Computed values

Task: estimate the PBEsol result for CdZrO3 (R3c) (-0.5% biaxial strain in the (10-10) plane).
Answer: reciprocal of the direction-averaged inverse hole effective mass 2.336 m_0, E<sub>strain</sub> 0.559 meV per atom and average of the two in-plane principal stresses (tension taken as positive) -1.188 GPa